Computed values

At the PBEsol on HSE06 geometries level, the Al-W pair (AlHf–WHf) in HZO (Pc) (polar orthorhombic phase, Hf and Zr in alternate (001) planes, charge -2, spin 3/2, about C1 symmetry, nucleus: Zr with 7 O at 2.05 to 2.29 Å, 3.42 Å from the atom with the most spin) (remark: hardly checked against measurements for such a metal; the isotropic part is numerically unsure by about 3 MHz; the isotropic part lacks core polarization) shows an isotropic ⁹¹Zr hyperfine coupling a of -4.34 MHz.
According to r2SCAN molecular dynamics, one impact of a neutral 50 eV Ar atom on β-Si₃N₄(0001) with 6.0 NH₂ and 6.0 NH per nm², after adding 2.7 HCl per nm² (incident along the normal, on a line that passes 1.67 Å from Cl 1.9 Å above the top and 1.51 Å from H 0.5 Å above the top, slab at 0 K, depths below the host's highest atom, negative above it) (remark: one trajectory, not a mean) has a gain in potential energy (at 0.8 fs) of -0.01 eV, a gain in potential energy (at 5 fs) of 0.08 eV, a gain in potential energy (at 9.2 fs) of 0.67 eV, a gain in potential energy (at 13.4 fs) of 2.83 eV, a gain in potential energy (at 17.7 fs) of 5.81 eV and a gain in potential energy (at 22.2 fs) of 4.68 eV.
According to r2SCAN+rVV10, P42/nmc tetragonal ZrO₂, In on 6.25% of cation sites, compensating O vacancies on 1.56% of O sites (clamped to the polar phase's (111) plane at +2% biaxial strain, in its own lowest orientation, one quasi-random Zr30In2O63 cell) (remark: this method missed its lab check; the tetragonal cell is distorted, and is tetragonal only on average) has an energy relative to the polar Pca21 film of 2.4 meV per formula unit.
According to TASK, interstitial H near the interface of HfO2 on Si(001) (0.7 Å into the amorphous HfO2 from interface 1, the upper (001) face of Si against HfO2, bonded to 1 O at charge +1, bonded to 1 Hf + 1 Si at charge -1) (remark: one site in one model; shallow levels aren't counted; its depth differs with its charge) has a stable charge across the gap of Si of 1 e.
According to r2SCAN, interstitial H near the a-Al₂O₃/a-Si₃N₄ interface (2.4 Å into the amorphous Si3N4 from interface 2, bonded to 1 N at charge +1, bonded to 1 Si at charge -1) (remark: one site in one model; not converged with the cell's size; its depth differs with its charge; the same calculation in HSE06 missed its lab check) has a transition level above valence band of amorphous Si3N4 (+1/-1) of 1.76 eV.
According to r2SCAN, an O atom (bonded to 4 In; 3.43 Å from the defect) at interstitial H (charge +1; as a hydroxyl; nearest metals In at 2.4 Å, In at 2.6 Å, Zn at 2.8 Å, In at 2.8 Å and In at 2.8 Å) in amorphous oxide of In and Zn in the atomic ratio 5:1 (remark: not checked against measurements; a learned potential made the glass; without the cell's charged background, about 0.2 eV higher per unit of positive charge; with the core hole its sign may differ) has an initial-state O 1s binding-energy shift (relative to its element's mean in the defect-free film) of 0.26 eV and an initial-state O 1s binding-energy shift (relative to the same atom without the defect) of 0.08 eV.
At the r2SCAN on r2SCAN+rVV10 geometries level, an O atom (in C4H11O3P; bonded to H and P; donating an H bond to Cl; one of 2 alike) of reacted BuPO3H2 (bonded to the surface, from which Cl came loose) on Cl/Si(100)-(2×1) (1 ML, one Cl per dimer atom) (coverage 0.42 per nm²) (remark: other products may be lower) shows a Bader charge of O (ground state) of -1.46 e, a Bader charge of O (with the core hole, counting its charge) of -0.87 e, an adsorbate's gain of Bader electrons with the core hole (which overstates the charge transfer) of 0.21 and a range of the initial-state O 1s shifts over the like atoms (highest less lowest) of 0.12 eV.
At the r2SCAN+rVV10 level, the ligand transfer Cl* + HBr → Br* + HCl, which hands Br to a top Ni atom (originally bonded to 5 Cl) on NiCl₂(101̄4) surface (1.44 nm² cell) (remark: this method missed its lab check on barriers; the saddle may be that of another motion) shows an activation barrier (from the adsorbed state) of 1.40 eV, a transition-state energy (relative to the separated reactants) of 1.00 eV and a reverse barrier (from the adsorbed products) of 0.18 eV.
At the r2SCAN ΔSCF on r2SCAN+rVV10 geometries level, a Mo atom (in Cl2MoO2; bonded to 2 O and 2 Cl, and to Ge of the surface) of reacted MoO2Cl2 (inserted into a surface Ge-Ge bond) on H/Ge(100)-(2×1) (1 ML, one H per dimer atom) (coverage 0.78 per nm²) (remark: not checked against measurements; other products may be lower; less sure, as electrons probably drifted into a level that the hole pulls down; less sure for a transition metal in a compound) shows a core-level Mo 3d5/2 binding-energy shift (relative to Mo bonded to 2 O and 2 Cl in gaseous MoO2Cl2) of -3.99 eV and a final-state (screening) part of the Mo 3d5/2 shift (relative to Mo bonded to 2 O and 2 Cl in gaseous MoO2Cl2) of -3.16 eV.
At the r2SCAN ΔSCF on r2SCAN+rVV10 geometries level, a Si atom (bonded to 3 C and Cl) of intact adsorbed SiMe3Cl on bare 4H-SiC(112̄0) (coverage 0.93 per nm²) (remark: not checked against measurements; at best metastable, as a reacted form is lower) shows an initial-state part of the Si 2p3/2 shift (relative to Si bonded to 3 C and Cl in gaseous SiMe3Cl) of 1.63 eV.
According to r2SCAN+rVV10, PtSSe (S/Pt/Se, bottom to top) atop monolayer PtSe₂, AbC BaC stacking (sites lettered from the bottom, anions in capitals, strained to a common lattice) (remark: not checked against measurements) has an energy relative to AbC AcB stacking of -10.53 meV per unit cell, an interlayer spacing between the facing atomic planes of 2.868 Å, an electrostatic potential step (vacuum above minus below) of 428.4 mV, an interlayer shear mode of rigid layers of 18.5 cm-1, an interlayer breathing mode of rigid layers of 27.1 cm-1 and an electron transfer from the lower layer to the upper of 10.00 ×10¹² cm⁻².
At the PBEsol on HSE06 geometries level, a K dopant on a Ga site (KGa) in gallium nitride (charge +1, spin 3/2, about Cs symmetry, nucleus: Ga with 4 N at 1.92 to 1.94 Å, 1.94 Å from the atom with the most spin, mean of 4 alike) (remark: a state with opposed spins is lower; the ground state is unsure) shows a quadrupole coupling eQVzz/h of ⁶⁹Ga of 11.6 MHz and a net spin on the atom (in its Voronoi cell) of -0.003 electrons.
At the r2SCAN ΔSCF level, the Ge-Sc pair (GeAl–ScAl) in aluminum nitride (charge +1, atom: N with 1 Ge at 1.85 Å, 2 Al at 1.89 to 1.91 Å and 1 Sc at 2.08 Å, 1.8 Å from the defect) (remark: such values missed their lab check) shows a core-level N 1s binding-energy shift (relative to the perfect crystal) of 0.85 eV, an initial-state part of the N 1s shift (relative to the perfect crystal) of 1.09 eV and a final-state (screening) part of the N 1s shift (relative to the perfect crystal) of -0.24 eV.
According to optB88-vdW//rev-vdW-DF2, the dissociation of adsorbed AlHF₂ into adsorbed AlF₂ and H on the Al/Ru-terminated RuAl(110) surface (remark: the same calculation in rev-vdW-DF2 missed its lab check; the top lies below the separated reactants or products) has an activation barrier from the adsorbed reactant of 0.11 eV and an energy of the transition state relative to the gas-phase reactant of -2.53 eV.
At the r2SCAN molecular dynamics level, the recoil ejection of N from the surface of N-modified Mo(100) (7.6 N nm⁻² added to the bare surface) (kick along the outward normal to the N atom, which has 4 N-Mo bonds to the surface and lies 0.03 Å below the highest atom, 0.79 nm² cell at 0 K) (remark: this method missed its lab check on differences between elements' cohesive energies) shows a threshold recoil energy of 7.37 eV and a ratio of the threshold recoil energy to the frozen-atom removal energy of 1.04.
According to r2SCAN on r2SCAN+rVV10 geometries, a C atom (bonded to 3 H and Al, and to Hf of the surface) of intact adsorbed AlMe3 on bare monoclinic HfO2(001) (coverage 0.95 per nm²) (remark: the surface is metastable, as it has a lower form; at best metastable, as a reacted form is lower) has a Bader charge of C (ground state) of -0.75 e, a Bader charge of C (with the core hole, counting its charge) of -1.39 e and an adsorbate's gain of Bader electrons with the core hole (which overstates the charge transfer) of 0.22.